Formula	Symmetry	Functional	Phonon-limited basal-plane resistivity at room temperature [μΩ cm]	Phonon-induced electrical resistivity in the c direction at room temperature [μΩ cm]	Electron-phonon coupling strength λ	Electronic mean free path ℓ at room temperature [nm]
tetragonal NbNi4	I4/m	DFT (r2SCAN)	45.22	47.06	0.398	3.367
tetragonal Y2Sb	P4/nmm	DFT (r2SCAN)	36.31	221.5	0.327	4.366